First-principles data

According to r²SCAN+rVV10 and r²SCAN, Cd$_{3}$ZnSe$_{4}$ (P$\bar{4}$3m, no. 215) has a peak electromechanical coupling k² of the shear thickness mode of 1.6 %, a largest effective e$_{31}$ of a substrate-clamped film of 0.21 C/m² and a highest figure of merit for piezoelectric energy harvesting of 0.5 GPa.